{"compound": "Fe₂PBr", "space_group": "#99", "system": "spin-paired calculation", "method": "LDA (VWN)", "electronic DOS in a window of about ±0.4 eV centered on the Fermi energy [states/eV per atom]": 0.896}
{"compound": "NbAlO₄", "space_group": "#65", "system": "+2% uniaxial strain parallel to [001]", "method": "SevenNet-l3i5 (machine-learned potential)", "remark": "without LO-TO splitting", "top zone-centre optical mode [cm⁻¹]": 773}